Simulation summary

According to r²SCAN, Sc3AlO6 in P-3m1 has a calculated energy gap of 3.46 eV.